First-principles data

* ordered Ga₀.₅Al₁.₅O₃ in R3, (0001) in-plane biaxial strain of +1.5%: LDA lattice constant a 4.856 Å, lattice constant c 12.88 Å, density 4.670 g/cm³, mean distance to the nearest neighbour 1.872 Å, shortest distance from Al to its first shell of neighbours 1.865 Å, longest distance from Al to its first shell of neighbours 1.977 Å